Computed values

According to r2SCAN, tetragonal Hg2Zn in I4/mmm has a crystallographic density D_x of 11.99 g/cm3, an E_coh per atom of 0.69 eV per atom and a N(E_F) of 0.276 per eV per atom.

According to r2SCAN+rVV10, orthorhombic BaCdGeS4 in Fdd2 has a hydrostatic piezoelectric charge coefficient of 2.7 pC/N, a minimum principal piezoelectric strain coefficient for a field along the polar axis of -1.3 pC/N, a largest shear piezoelectric strain constant of 10.4 pC/N and a maximum thickness-shear mode (TSM) coupling k² of 2.4 %.

At the r2SCAN level, rhombohedral Ni2Be3Si in R3m shows an atomic volume of 9.1 Å3/atom.

According to r2SCAN+rVV10, the (010) surface of Sb2Br5Cl in P1 has a surface formation energy of 0.11 J m⁻².

According to r2SCAN, monoclinic Al4Ge3O12 in C2/m (temperature: 300) has a c-axis lattice thermal conductivity at 300 K from the Boltzmann transport equation with r2SCAN of 17.23 W/(m K).

According to r2SCAN, rhombohedral Ba4Pt11In in R3m has a net spin moment of 0.00 μB/atom.

At the r2SCAN level, hexagonal SrNiH3(10-11) in P63/mmc (no spin) (remark: perhaps lowered by a distortion) shows a surface formation energy of 0.76 J m⁻².

According to HSE06, with r2SCAN's spin-orbit correction, monoclinic zirconium(IV) molybdate in C2/c has a calculated absorber energy bandgap (E_g) in the photodiode of 4.40 eV.

At the phonons at Γ and the response to a field (r2SCAN+U) level, CsCuO in Cmcm (temperature: 900, bands: hse06, carriers: electrons, doping: 19) shows a low-frequency dielectric constant used as input to AMSET of 8.9 and a polar phonon effective energy ħω_eff of 16 meV.

According to r2SCAN, hexagonal aluminium diboride in P6/mmm has a transport spin polarisation P_t (negative for minority spin) of 0.00 %, a minimum plasma frequency over all directions of 8.41 eV, a highest Drude plasma frequency along any direction of 10.52 eV, a product of bulk resistivity and electron mean free path of 9.2 10⁻¹⁶ Ω m², a resistivity–mean free path product along the most favorable axis of 6.7 10⁻¹⁶ Ω m² and a ρ × λ (worst-case axis) of 11.2 10⁻¹⁶ Ω m².

According to HSE06, monoclinic lanthanum metaborate in Cc has a formation energy from the elements of -2.84 eV per atom.

At the r2SCAN+rVV10 level, PbSn3Se4 in R3m shows an atomic volume of 27.5 Å3/atom.

At the r2SCAN level, trigonal Sc4Os6AlSi in P-3m1 shows an atomic volume of 16.3 Å3/atom.

At the r2SCAN+rVV10 level, cubic MgSn3Sb3Te in Pm-3m shows a modulus of elasticity in shear of 24 GPa and an elastic modulus of 63 GPa.

According to r2SCAN, cubic MgPt6Al(110) in Fm-3m has a workfunction of 4.75 eV.

According to r2SCAN+rVV10, Th3Sn2S3 in I4/mmm has a formation energy from the elements of -1.59 eV per atom.